DFT results

- wurtzite-structure (B4) CoO(0001) with 5.7 bridging OH per nm², standing in for the native oxide of cobalt, dicarbonyl(cyclopentadienyl)(ethyl)ruthenium adsorbed, lateral cell area: 1.40 nm²: r2SCAN+rVV10 closest approach of the molecule's H to any surface Co atom 2.33 Å, adsorbate net charge from Bader analysis -0.04 e